First-principles data

## SO2 (P42/mnm)
r2SCAN results
remark: doubtful: it includes the strain energy of another functional's geometry
E − E(Aea2): 1143 meV per atom